Calculated properties

- Ti<sub>4</sub>C<sub>3</sub>O in Cmmm, neutral O vacancy, 32-atom cell, from the pure elements: r2SCAN+D3(BJ) defect formation energy 5.34 eV